Q: What does LDA on PBEsol geometries give for a random distribution of Ta on the Al sublattice of Al (space group Fm-3m) (concentration of 12.0 per 100 host sites)?
A: The N(EF) is 0.45 states/(eV atom).

Task: estimate the LDA on PBEsol geometries result for randomly distributed Zr vacancies in Zr2Si (space group I4/mcm) (starting from ferromagnetic order, with defects on 9% of zirconium positions, or 6.2 out of 100 sites in the crystal) (remark: from only one cell; not fully relaxed; relaxed without spin).
Answer: N(EF) 0.81 states/(eV atom)

Q: What does PBEsol on rescaled r2SCAN geometries give for a free-standing 0.77 nm diameter [001] nanowire of Al3Hf (space group I4/mmm) (D022 structure, 24 atoms per repeat, as Al18Hf6) (remark: partly reconstructed from the ideal cut; functionals differ widely on its moments; its moments gain little, and may vanish with more k-points)?
A: The N(EF) is 0.874 states/(eV atom).

Q: What does r2SCAN on PBEsol geometries give for a random distribution of Rh on the W sublattice of W (space group Im-3m) (concentration of 12.0 per 100 host sites)?
A: The N(EF) is 0.65 states/(eV atom).

Q: What does PBEsol on rescaled r2SCAN geometries give for a free-standing 0.67 nm thick (101) film of Os2Al3 (space group I4/mmm) (11 atomic layers, both faces Al-terminated and cut 0.59 Å above the next Al layer)?
A: The N(EF) is 0.555 states/(eV atom).

Q: What does r²SCAN give for a freestanding [111]-oriented nanowire, 2.15 nm in diameter, of Al3Sc (space group Pm-3m) (151-atom Al113Sc38 repeat unit)?
A: The N(EF) is 0.427 states/(eV atom).

Task: estimate the GGA-PBEsol result for amorphous Ru36Mo54N10 (melt-quenched) (remark: a learned potential made the glass).
Answer: electronic density of states at the Fermi energy 0.81 states/(eV atom)

Task: estimate the r2SCAN on PBEsol geometries result for a random distribution of interstitial boron in Co (space group P63/mmc) (3.1 defects per 100 lattice sites, initialized ferromagnetically) (remark: this functional tends to overestimate metals' moments).
Answer: N(EF) 0.75 states/(eV atom)

Task: estimate the LDA on PBEsol geometries result for a random distribution of Ar on the Si sublattice of TiSi2 (space group Fddd) (Si-site fraction 4%, overall site fraction 2.9/100).
Answer: N(EF) 0.35 states/(eV atom)

Q: What does LDA on PBEsol geometries give for a random distribution of Ru on the Rh sublattice of Rh (space group Fm-3m) (concentration of 12.0 per 100 host sites)?
A: The N(EF) is 1.1 states/(eV atom).

Q: What does PBEsol on rescaled r2SCAN geometries give for a self-supporting film (orientation (0001), thickness 1.76 nm) of NbSi2 (space group P6222) (8-layer slab)?
A: The N(EF) is 0.614 states/(eV atom).

Task: estimate the PBEsol + non-self-consistent spin-orbit coupling on rescaled r2SCAN geometries result for a self-supporting film (orientation (111), thickness 1.73 nm) of AuAl2 (space group Fm-3m) (15 atomic planes, both surfaces ending in Al 0.87 Å above the adjacent Au plane as cut).
Answer: N(EF) 0.390 states/(eV atom)

Q: What does LDA on PBEsol geometries give for a random distribution of In on the Mo sublattice of Mo (space group Im-3m) (concentration of 12.0 per 100 host sites)?
A: The N(EF) is 0.61 states/(eV atom).

Q: What does RPBE on rescaled r2SCAN geometries give for a self-supporting film (orientation (0001), thickness 0.49 nm) of Ta2N (space group P-3m1) (3 atomic planes, both surfaces ending in Ta 1.26 Å above the adjacent N plane as cut)?
A: The N(EF) is 0.500 states/(eV atom).

Task: estimate the r²SCAN result for a free-standing 0.8 nm thick (10-10) film of Pt2Al3 (space group P-3m1) (7 atomic layers, both faces Al-terminated).
Answer: N(EF) 0.117 states/(eV atom)

Task: estimate the r²SCAN result for a self-supporting film (orientation (110), thickness 0.84 nm) of ZrSi2 (space group Cmcm) (atomic layers: 14, termination: Si on both faces, as-cut spacing to next Si layer: 0.37 Å).
Answer: N(EF) 0.356 states/(eV atom)